| compound | space group | theory | theoretical band gap E$_g$ [eV] |
|---|---|---|---|
| Rb3CuO2F2 | Immm | HSEsol | 3.1 |
| Tl2HfSi3O9 | P63/m | HSE06 | 4.5 |